## wurtzite aluminum nitride (P6₃mc), interstitial C atom, charge 0, spin 1, about Cs symmetry, nucleus: Al with 3 N at 1.86 to 1.87 Å and 1 C at 1.91 Å, 1.91 Å from the atom with the most spin, mean of 2 alike
PBEsol on HSE06 geometries results
remark: the ground state is unsure; the isotropic part lacks core polarization
a_iso(²⁷Al): 77.2 MHz
²⁷Al dipolar hyperfine coupling b (A_∥ = a_iso + 2b): 7.82 MHz

## alpha-Al2O3 (R-3c), Ge on Al's site, charge 0, spin 1/2, about C3 symmetry, nucleus: Al with 6 O at 1.85 to 1.97 Å, 3.59 Å from the atom with the most spin, mean of 3 alike
HSE results
remark: this charge is never the stable one; the isotropic part lacks core polarization
a_iso(²⁷Al): 5.54 MHz
²⁷Al dipolar hyperfine coupling b (A_∥ = a_iso + 2b): 0.56 MHz